First-principles data

CoPtSi2 (cobalt platinum silicide) in P21, No. 4
functional: DFT (PBEsol)
unit-cell edge length a: 4.551 Å
lattice parameter b: 4.640 Å
lattice parameter c: 4.712 Å
calculated density: 10.36 g cm⁻³
nearest-neighbor distance averaged over all atoms: 2.352 Å
∠(a, c) of the conventional cell: 91.44 degrees

Sc-Pb compound Sc3Pb in I4/mmm, No. 139, (1 0 0) slab, 4.3 Å slab
functional: DFT (PBEsol)
density of electronic states g(E) within roughly 0.2 eV on either side of the Fermi level: 2.088 states/eV per atom

Os-Pt compound OsPt4 in R-3m, No. 166, neutral vacancy on the Os sublattice, simulation box of 35 atoms
functional: DFT (PBEsol)
density of electronic states g(E) within roughly 0.4 eV on either side of the Fermi level: 1.136 states/eV per atom

NbBiCl (niobium bismuth chloride) in P3m1, No. 156, isolated sheet, 1L
functional: r2SCAN meta-GGA
remark: doubtful
vacuum work function: 3.85 eV